[optPBE-vdW] Pd2AuAg2In2 (space group C2/m), (100) surface, 4.6 Å film (remark: doubtful: it includes the strain energy of another functional's geometry): E_surf = 0.87 J m⁻²
[DFT (r2SCAN)] In₄SbTe₃(100) surface (space group I4/mmm), 9.2 Å thick: E_surf = 0.27 J m⁻²
[optB88-vdW] In₂RhLa(001) surface (space group Cmcm), 11.9 Å thick (remark: doubtful: it includes the strain energy of another functional's geometry): E_surf = 1.15 J m⁻²
[PET-OMat-S (machine-learned potential)] SnY₂N(11-20) surface (space group P6₃/mmc), 8.7 Å thick: E_surf = 0.94 J m⁻²
[hybrid DFT (HSE06)] WTaC₂(11-20) surface (space group P-6m2), 7.4 Å thick (remark: doubtful: it includes the strain energy of another functional's geometry): E_surf = 3.36 J m⁻²
[PET-OMAD-S (machine-learned potential)] YRhGa (space group Pnma), (010) surface, 6.4 Å film: E_surf = 1.40 J m⁻²
[DFT (r2SCAN)] V8Cr (space group I4/mmm), (101) surface, 11.1 Å film: E_surf = 2.87 J m⁻²
[hybrid DFT (HSE06)] HfScGe₄(010) surface (space group Amm2), 7.6 Å thick (remark: doubtful: it includes the strain energy of another functional's geometry): E_surf = 1.68 J m⁻²
[EAM (force field)] NiPt₃(110) surface (space group Pmmm), 8.8 Å thick: E_surf = 2.26 J m⁻²
[r²SCAN+SOC] IrMoTi₃(001) surface (space group Cmcm), 6.6 Å thick (remark: doubtful: it includes the strain energy of another functional's geometry): E_surf = 2.40 J m⁻²
[BEEF-vdW] NbZr₃C₂N₂(11-20) surface (space group R-3m), 4.8 Å thick (remark: doubtful: it includes the strain energy of another functional's geometry): E_surf = 3.06 J m⁻²
[DFT-PBEsol] AgHf₆Sb₂(10-10) surface (space group P-62m), 20.0 Å thick: E_surf = 1.82 J m⁻²
[revTPSS] MgS (space group P42/mnm), (101) surface, 10.5 Å film (remark: doubtful: it includes the strain energy of another functional's geometry): E_surf = 0.62 J m⁻²
[MS-PBEl] Cu₆Ni₅(001) surface (space group C2/m), 10.7 Å thick (remark: doubtful: it includes the strain energy of another functional's geometry): E_surf = 2.22 J m⁻²
[MACE-MPA-0 (machine-learned potential)] TaHf₄N₄(101) surface (space group I4/m), 11.4 Å thick: E_surf = 2.02 J m⁻²
[OFR2] Al₇Ga₅(100) surface (space group C2/m), 13.1 Å thick (remark: doubtful: it includes the strain energy of another functional's geometry): E_surf = 0.67 J m⁻²
[DFT-PBEsol] Al₃PAsSb(110) surface (space group C222₁), 11.0 Å thick: E_surf = 1.14 J m⁻²
[DFT-PBEsol] GaP (space group R-3m), (0001) surface, 19.1 Å film: E_surf = 1.62 J m⁻²; vs expt.: GaP (F-43m): surface energy = 2.6 J/m² (single crystal, (100) face, indentation bend fracture)
[vdW-DF2] RhTaP(001) surface (space group Pnma), 10.7 Å thick (remark: doubtful: it includes the strain energy of another functional's geometry): E_surf = 1.36 J m⁻²
[DFT (LDA)] AuPdTi(100) surface (space group I4mm), 8.3 Å thick (remark: doubtful: it includes the strain energy of another functional's geometry): E_surf = 2.70 J m⁻²
[r²SCAN+SOC] CuGePSe(11-20) surface (space group R3m), 17.3 Å thick (remark: doubtful: it includes the strain energy of another functional's geometry): E_surf = 0.56 J m⁻²
[hybrid DFT (HSE06)] TaTi(001) surface (space group P4/nmm), 6.4 Å thick (remark: doubtful: it includes the strain energy of another functional's geometry): E_surf = 1.48 J m⁻²
[hybrid DFT (HSE06)] Bi2SbTe (space group R-3m), (10-10) surface, 4.0 Å film (remark: doubtful: it includes the strain energy of another functional's geometry): E_surf = 0.33 J m⁻²
[r²SCAN+D4] ThCl₄(100) surface (space group I4₁/a), 12.9 Å thick: E_surf = 0.25 J m⁻²
[hybrid DFT (HSE06)] RhCaP(100) surface (space group I4₁md), 8.2 Å thick (remark: doubtful: it includes the strain energy of another functional's geometry): E_surf = 1.12 J m⁻²
[DFT-PBEsol] ordered In₀.₂Ga₀.₈As₀.₈Sb₀.₂(010) surface (space group Cm), 6.2 Å thick: E_surf = 0.64 J m⁻²
[DFT (r2SCAN)] GaCdNO(010) surface (space group Pca2₁), 13.8 Å thick: E_surf = 1.02 J m⁻²
[r²SCAN+SOC] CsAsF₄(100) surface (space group C2), 11.4 Å thick (remark: doubtful: it includes the strain energy of another functional's geometry): E_surf = 0.09 J m⁻²
[DFT-PBEsol] AlTi₂C(11-20) surface (space group R3m), 6.1 Å thick: E_surf = 2.60 J m⁻²
[hybrid DFT (HSE06)] AgY₂Mg(110) surface (space group P4/mmm), 5.2 Å thick (remark: doubtful: it includes the strain energy of another functional's geometry): E_surf = 1.02 J m⁻²
[SG4] GaTi₃O(110) surface (space group Cmcm), 5.9 Å thick (remark: doubtful: it includes the strain energy of another functional's geometry): E_surf = 2.24 J m⁻²
[DFT (LDA)] Ga4AlAs5 (space group Cm), (010) surface, 8.1 Å film (remark: doubtful: it includes the strain energy of another functional's geometry): E_surf = 0.84 J m⁻²